## ordered Sc0.25In0.75N (P4/mmm), neutral indium-on-scandium antisite (In_Sc), biaxial ε∥ = -3% on (001), 32 atoms/cell
GGA-PBEsol results
mean outward displacement of first-shell atoms from the defect site: 0.035 Å
max. displacement of host atoms: 0.052 Å

## ordered Cd0.5Zn0.5Se0.5Te0.5 (P3m1), neutral cadmium vacancy (V_Cd), relative to the pure elements, supercell of 36 atoms
PBE+D3(BJ) results
remark: doubtful: it includes the strain energy of another functional's geometry
formation enthalpy: 2.95 eV

## SbTaS2Se2 (P-6m2), iodine atom occupying a sulfur lattice site (I_S), 25% I doping
GGA-PBE results
N(E) within ~0.4 eV of EF: 0.557 states/eV per atom

## SrAg2AlSb (I4mm), lanthanum atom occupying a strontium lattice site (La_Sr), sublattice concentration 1/5
DFT-LDA results
lattice parameter a: 4.416 Å
c lattice constant: 11.35 Å
⟨d⟩ from the doped site to its 16 NNs: 3.487 Å
per-atom volume change ΔV/V0: -0.684 %

## CaMgCr4O8 (F-43m)
GGA-PBEsol results
remark: not the ground state
atomic volume: 11.0 A^3/atom

## (10-10)-oriented MnNbC2 surface (P63/mmc), 12.2 Å thick layer
GGA-PBE results
remark: doubtful: it includes the strain energy of another functional's geometry
surface energy: 2.03 J/m2

## ordered GeS0.5Se0.5, ultrathin sheet
GGA-PBEsol results
lattice parameter a: 3.848 Å
lattice parameter b: 4.038 Å
thickness d from the bottommost to the topmost atom: 2.483 Å

## (001)-oriented NbS2 surface (I41/amd), 9.5 Å thick layer
RPBE results
remark: doubtful: it includes the strain energy of another functional's geometry
surface energy: 0.23 J/m2